DFT results

* Pt(111) on Si3N4(10−10) (β-silicon nitride structure): r2SCAN+rVV10 (remark: this method failed its lab check) work of interfacial separation per unit area 2.24 J/m2, min(W_sep, 2γ_metal) 2.24 J/m2, contact angle 86 deg
* Co(0001) [P63/mmc]/P(010) [Cmce] interface: r2SCAN+rVV10 (remark: this method failed a lab check: work of separation) interface separation energy 2.01 J/m2
* Bi2OS2(001) [P4/nmm]/NaF(100) [Fm-3m] interface: r2SCAN+rVV10 interface separation energy 0.27 J/m2, closest atomic contact across the interface 2.94 Å, interface dipole Δ 0.09 eV
* ZrGe2(010) [Cmcm]/GaN(11-20) [P63mc] interface: r2SCAN+rVV10 (remark: this method failed a lab check: work of separation) interface separation energy 2.75 J/m2
* GaP(110) [F-43m]/XeIF7(112) [I4/m] interface: r2SCAN+rVV10 interface separation energy 1.08 J/m2, closest atomic contact across the interface 1.60 Å, interface dipole Δ -0.79 eV
* P21/c XeF4(10-2) on I41/a SrMoO4(001): r2SCAN+rVV10 interface separation energy 0.47 J/m2, closest atomic contact across the interface 2.00 Å, interface dipole Δ 0.86 eV
* GdNbO4(110) [C2/c]/TiNb3O6(11-20) [R-3] interface: r2SCAN+rVV10 interface separation energy 0.94 J/m2, closest atomic contact across the interface 2.13 Å, interface dipole Δ -0.59 eV
* AgI(110) [F-43m]/InGaSb2(112) [P-4m2] [zincblende (110)] interface, coincidence cell 2: r2SCAN+rVV10 interface separation work (W_sep) 0.67 J/m2, minimum atom–atom separation across the interface 2.65 Å, interface dipole Δ 0.45 eV